DFT results

r2SCAN-D4/SMD//B3LYP-D4 gives aqueous-phase Si–Si bond scission by water (aided by NH3) in the SiH(SiH3)2-SiH3 cluster model of Si (3 additional explicit H₂O, etchant at 1 mol L⁻¹, associative reaction path) (remark: this method missed its lab check) a Gibbs energy barrier at 25 °C (largest rise from the reactants or any minimum reached first) of 99.3 kJ/mol and a log10 of the Eyring rate per bond in s⁻¹ (25 °C, 1 mol/L of etchant) of -4.6.
ωB97M-V/C-PCM//B3LYP-D4 gives Si–Si oxidation by ClO⁻(aq) in silicon modeled as the Si(SiH3)F2-SiH3 cluster (reactants plus 3 explicit H2O, etchant conc. 1 M, multistep oxidative route) (remark: this method missed its lab check; no saddle was found, so a constrained structure stands in for it) a Gibbs energy of the first transition state relative to the separated reactants (Si-O forms, 25 °C) of 32.2 kJ/mol.
LAK on r2SCAN geometries predicts that ZnO (P63mc) with Sb on 1.39% of the Zn sites (5.9×10²⁰ cm⁻³) (periodic array of neutral dopants, at the undoped r2SCAN lattice, site symmetry 3m, no spin-orbit coupling) (remark: the same calculation in HSE06 missed its lab check; another form is close in energy, and other methods may prefer it) has a theoretical change in the band gap on doping (between the host-like band edges) of 0.303 eV.
RPBE//rev-vdW-DF2 predicts that surface decomposition of Al(C2H5)3Cl* to Al(C2H5)3* + Cl* on the Al termination of Al3Ti(110) (remark: only an estimate, as no saddle converged; a reactant or product has no intact minimum; further bonds break past the saddle) has an activation barrier from the adsorbed reactant of 0.43 eV.
r2SCAN+rVV10 gives the removal of one surface atom as Cu(g) on initially bare Cu(111), after adsorbing 6.1 H per nm² (0.66 nm² cell) (remark: not checked against measurements; an upper bound) a removal energy (at the easiest site found, with any ligands taken from the surface) of 5.05 eV.
DFT-HSE06 gives Ir at the Ga position in ZnGaInO4 (space group P2/m, No. 10) (Ga and Zn ordered in rows, charge +1, spin 1/2, about Cs symmetry, nucleus: In with 6 O at 2.16 to 2.23 Å, 5.0 Å from the atom with the most spin, mean of 2 alike) a quadrupole coupling eQVzz/h of ¹¹⁵In of 187 MHz, a field-gradient asymmetry η of 0.46 and a net spin on the atom (in its Voronoi cell) of 0.000 electrons.
RPBE//r2SCAN+rVV10 predicts that the reaction aniline → NHPh* + H* (by N-H scission) on clean Ir(111) (1.02 nm² supercell) (remark: not checked against measurements) has a reaction energy (from the separated reactants to the adsorbed products) of 0.33 eV.
RPBE-D3//r2SCAN+rVV10 gives InMe3 adsorbed on dried amorphous SiO2, with strained, exposed Si and 1.4 free OH per nm² (coverage 0.69 per nm², reacted: split into InC2H6 (on O) and CH3 (on Si), 1 In-C bond opened) (remark: the same calculation in r2SCAN+rVV10 missed its lab check; one small patch, and a learned potential made the glass; the surface is metastable, as it has a lower form; other products may be lower) a reactive adsorption energy from the gas (negative if exothermic) of -2.88 eV.
harmonic transition-state theory on r2SCAN+rVV10//rev-vdW-DF2 predicts that the reaction Mo(HF)(NH)* → Mo(NH)* + HF* on Mo/N-terminated β-Mo2N(001) (remark: the same calculation in rev-vdW-DF2 missed its lab check on barriers) has a log10 of the forward rate constant in s⁻¹ (200 °C) of 8.3, a log10 of the forward rate constant in s⁻¹ (300 °C) of 9.1 and a log10 of the forward rate constant in s⁻¹ (400 °C) of 9.7.
DD-RSH-CAM gives a F interstitial in monoclinic ZrO2 (space group P21/c, No. 14) a distance from the F atom to its nearest neighbour, Zr (charge -1) of 2.14 Å.
HSE06 ΔSCF on r2SCAN+rVV10 geometries predicts that a C atom (bonded to O and 3 C; one of 3 alike) of gaseous tris(tert-butoxy)(hydroxy)silane (Si(OH)(OtBu)3) (single molecule in vacuum) has a core-level C 1s binding energy (from the vacuum level, calibrated to one measured line) of 292.10 eV and a core-level C 1s binding-energy shift (relative to C bonded to 4 H in gaseous CH4) of 1.26 eV.
DFT (LDA) predicts that Mg and Zr co-doped wurtzite GaN (8.33% and 8.33% of cation sites, respectively) ((0001) film, 0% biaxial strain, one Ga40Mg4Zr4N48 SQS) (remark: the same calculation in r2SCAN+rVV10 missed its lab check) has an optical permittivity perpendicular to c of 5.94 and an optical permittivity along c of 6.15.
scalar-relativistic CCSD(T) gives the Rb–Sb pair (neutral atoms, isolated) (collision: head-on, energy: CM frame, electronic state: lowest found) (remark: not checked against measurements) a distance of closest approach (at 1000 eV) of 0.692 Å and a distance of closest approach (at 3000 eV) of 0.4853 Å.
r2SCAN+rVV10 gives a top Hf atom (originally bonded to 5 F and 1 O) carrying 1 C2H5 (the surface has 1 F fewer) on amorphous HfO2 with 6.7 F per nm² (1.19 nm² cell) (remark: one patch of a glass that a learned potential made; the surface is metastable, as it has a lower form) a Bader charge of the Hf atom of 2.63 e, a total Bader charge of the ligands of -0.47 e, an outward displacement of the Hf atom of -0.03 Å, a length of the Hf atom's shortest bond to the surface of 1.97 Å and a number of the Hf atom's remaining bonds to the surface of 5.
r2SCAN molecular dynamics gives one impact of a neutral 8 eV He atom on clean W(100) (incident at 90° to the surface plane, undeflected path 1.65 Å from one W and 1.80 Å from a second, both in the topmost layer, target temperature 0 K, depth increasing inward from the highest host atom) (remark: one trajectory, not a mean) a kinetic energy of the slab (at 0.7 fs) of 0.00 eV, a kinetic energy of the slab (at 4 fs) of 0.00 eV, a kinetic energy of the slab (at 7.4 fs) of 0.00 eV, a kinetic energy of the slab (at 11 fs) of 0.00 eV, a kinetic energy of the slab (at 15 fs) of 0.01 eV and a kinetic energy of the slab (at 21.4 fs) of 0.15 eV.
r2SCAN+rVV10 predicts that the band of the bend of OH bonded to Al (mixed with the torsion of OH2 bonded to Al; the higher in wavenumber of 2 such; 5 modes per cell) on AlN(0001) with Al on-top site coverages θ(OH) = 0.75 and θ(H2O) = 0.25 (cell area 1.0 nm²) (remark: the slab has an unscreened polarization field; noisy force constants) has a harmonic wavenumber of the band's lowest mode of 883 cm-1 and a harmonic wavenumber of the band's highest mode of 941 cm-1.
PBE0-D3(BJ)//ωB97X-D3(BJ) predicts that the gas-phase dissociative electron attachment e⁻ + TaCl4(NHMe) → TaCl3(NHMe)⁻ + Cl (remark: not checked against measurements; a ground state's spin is unsure) has a thermochemical threshold energy at 0 K of 2.73 eV.
DFT-r2SCAN predicts that an O atom (neighbours Ga at 1.83 Å (which has 3 O), Ga at 1.85 Å (4 O), Zn at 2.04 Å (4 O); 3.05 Å from the defect) at an O vacancy holding one H (charge 0; as H on metal; the missing O was bonded to 2 Ga and 1 Zn; nearest metals Ga at 1.8 Å, Ga at 2.0 Å, Zn at 2.4 Å, Ga at 3.6 Å and Ga at 3.7 Å) in non-crystalline Ga-Zn oxide of metal composition Ga:Zn = 1:1 (remark: not checked against measurements; a learned potential made the glass; this form is never the stable one in HSE06) has an isotropic ¹⁷O hyperfine coupling of -37.0 MHz, a principal ¹⁷O hyperfine value (smallest in size) of -26.8 MHz, a principal ¹⁷O hyperfine value (middle in size) of -27.3 MHz and a principal ¹⁷O hyperfine value (largest in size) of -57.0 MHz.
transition-state theory on optB88-vdW//r2SCAN+rVV10 predicts that the reaction O-H* + Mo(NtBu)2(NMe2)2 → O-Mo(NtBu)2(NMe2)* + HNMe2 (Mo(NtBu)2(NMe2)2 = bis(tert-butylimido)bis(dimethylamido)molybdenum) at a full inhibitor layer of acetylacetone (enol) (bound by Hacac + OH* → C5H7O2* + H2O; 3.6 per nm²) on OH-terminated amorphous Al2O3 (7.2 OH nm⁻²) (in-plane cell area 1.11 nm², pressure of the gas 10 Pa) (remark: not checked against measurements; a surface atom is drawn up, over an unknown barrier; an unconfirmed saddle; crowded by its periodic images; one patch of a glass that a learned potential made; the slab has a lower form; with estimated vibrations) has a Arrhenius activation energy of the reaction from the adsorbed state (250 °C) of 1.44 eV and a log10 of the rate constant of the reaction from the adsorbed state in s⁻¹ (250 °C) of -3.8.
RPBE//rev-vdW-DF2 predicts that *NH3 → *NH2 + *H on CH*-precovered Ru(0001), 9.8 CH* nm⁻² (surface cell area 1.02 nm²) (remark: the barrier may be too high, as the path starts above the reactants' lowest state) has an activation barrier from the adsorbed reactant of 1.35 eV, a reverse activation barrier from the separately adsorbed products of 1.33 eV and an energy of the transition state less that on the clean surface, both relative to the gas of 0.24 eV.
ωB97X-D3(BJ) gives gaseous MoCl(CO)3⁻ (singlet, anion of: tricarbonylchloromolybdenum) a Hirshfeld charge on the Mo atom of 0.27 e, a Hirshfeld charge on the Cl atom of -0.40 e and a Hirshfeld charge on each carbonyl ligand of -0.29 e.
RPBE ΔSCF on r2SCAN+rVV10 geometries predicts that a Cl atom (in ClMoO2; bonded to Mo) of the adsorbed product of the step MoO2Cl2 → MoO2Cl* + Cl* on clean Al(111) (coverage 0.91 × 10¹⁴ cm⁻²) (remark: not checked against measurements; not fully relaxed in its magnetic state; the product may have lower forms) has a core-level Cl 2p3/2 binding-energy shift (relative to Cl bonded to Mo in gaseous MoO2Cl2, after adding the adsorbate-free surface's work function) of -4.34 eV.
PBE0-D3(BJ)//ωB97X-D3(BJ) predicts that the unimolecular decomposition of SiCl3(NH2)(g) to SiCl2(NH2)(g) and Cl(g) (remark: not checked against measurements) has a bond dissociation energy at 0 K of 4.64 eV.
r2SCAN+rVV10 on rev-vdW-DF2 geometries predicts that one Pd atom on suspended single-layer 1H-TaS2 containing one Ta vacancy (remark: this method missed its lab check; noisy, as this method makes the sheet falsely magnetic) has a binding energy (at its deepest site, against the free atom, positive if bound) of 7.06 eV, an energy relative to the free atom (at the transition state for passing through) of -4.60 eV, an energy relative to an adatom on the pristine sheet (at its deepest site) of -3.92 eV and an energy relative to an adatom on the pristine sheet (at the transition state for passing through) of -1.45 eV.
transition-state theory on r2SCAN+rVV10 predicts that the reaction C4H10O3P* → C4H10O2P* + O* at a full inhibitor layer of butylphosphonic acid (bound by BuPO3H2 → PC4H10O3* + H*; 3.8 per nm²) on bare TiSi2 (C54) (001) (1.57 nm² supercell) (remark: this method missed its lab check on layers' densities and losses; a higher saddle may lie on the way; faster ways of decomposing weren't searched; the product can fall back, so it assumes a further step that takes 1 s; the products may lie far above their lowest places; the slab has a lower form) has a log10 of the net rate per site in s⁻¹, ignoring competing reactions (150 °C) of -7.2, a log10 of the net rate per site in s⁻¹, ignoring competing reactions (250 °C) of -3.9, a log10 of the net rate per site in s⁻¹, ignoring competing reactions (350 °C) of -3.1 and a log10 of the net rate per site in s⁻¹, ignoring competing reactions (450 °C) of -2.7.
DFT-r2SCAN gives the complex formed by substitutional Pt and substitutional B in Si (charge +1, C3v symmetry, local vibrational mode: the only one, 2-fold degenerate) a share of the mode's kinetic energy (on the defect's B) of 0.78, a share of the mode's kinetic energy (on a Si 2.08 Å from the defect's B, the highest in share of 3 such) of 0.07, a share of the mode's kinetic energy (on a Si 2.08 Å from the defect's B, the 2nd highest in share of 3 such) of 0.07 and a share of the mode's kinetic energy (on a Si 2.08 Å from the defect's B, the 3rd highest in share of 3 such) of 0.06.
r2SCAN+rVV10 gives the etch step (*Ge)(*GeH)(*Si)Si(OH) + HCl(g) → (*Ge)(*GeH)(*Si)SiCl + H2O(g) (HCl replacing OH) on OH/H-terminated Si0.5Ge0.5(100) (OH on Si and H on Ge in each dimer, alternating sides of the row) (target Si bound before the step to O at 1.66 Å, another Si at 2.36 Å and two Ge neighbours at 2.40 and 2.47 Å, 1.66 Å bond severed, in-plane cell area 1.22 nm²) (remark: one random arrangement of the alloy) a change in the cell's outward dipole (at the transition state, from the surface before the step) of -0.19 e Å, a Hirshfeld charge of the reacting Si atom (at the transition state) of 0.16 e, a Hirshfeld charge of the reacting O atom (at the transition state) of -0.14 e, a Hirshfeld charge of the reacting Cl atom (at the transition state) of -0.23 e, a Hirshfeld charge of the reacting H atom (at the transition state) of 0.14 e and a change in the cell's outward dipole (after the step, with any gaseous product gone, from the surface before the step) of -0.14 e Å.
DFT-r2SCAN gives the Rh surface vacancy at the fcc Rh (100) surface (ideal unreconstructed surface, larger cell, N_sites = 175) (remark: not checked against measurements; may include the magnetism of the slab's underside; uses lower magnetic states in which it wasn't relaxed) a formation energy (against the bulk) of 0.68 eV.
LC-ωPBE-D3(BJ)/SMD//B3LYP-D4 with no outer waters predicts that the aqueous conversion of [Fe(C6H5O3)(H2O)4]²⁺ (octahedral, sextet, ligand bound by 1 carbonyl O and 1 phenolic O) to [Fe(C6H6O3)(OH)(H2O)4]²⁺ (octahedral, sextet, ligand bound by 1 phenolic O, protonated at carbonyl O) (balanced by liquid water; ligand, in any protonation state: maltolate) (remark: not checked against measurements) has a standard Gibbs energy change at 25 °C of 29.7 kJ/mol.
r2SCAN-D4//ωB97X-D3(BJ) gives MoFCl4⁺ formation from gas-phase MoFCl5 (e⁻ + MoFCl5 → MoFCl4⁺ + Cl + 2e⁻) (remark: not checked against measurements) a thermochemical threshold energy at 0 K of 10.75 eV.
ωB97X-D3(BJ) predicts that the reaction of ScBr3 with HI to form ScBr2I and HBr in the gas phase has a Sc-Br distance (reacting bond in the first reactant) of 2.41 Å, a Sc-Br Mayer bond order (reacting bond in the first reactant) of 1.12, a Hirshfeld charge on the Sc in the first reactant of 0.59 e, a H-I distance (reacting bond in the second reactant) of 1.61 Å and a H-I Mayer bond order (reacting bond in the second reactant) of 0.99.
DFT-r2SCAN predicts that a-InGaZnO (In:Ga:Zn = 2:2:1) with one O atom replaced by F (O site originally coordinated by two Ga (1.83, 1.99 Å) and one In (2.14 Å), Fermi level at the CBM, referenced to ½F2 and ½O2) (remark: a learned potential made the glass; not checked against measurements; one site in one model; in a larger cell the conduction band may take its electrons) has a formation energy (charge -1) of 0.99 eV.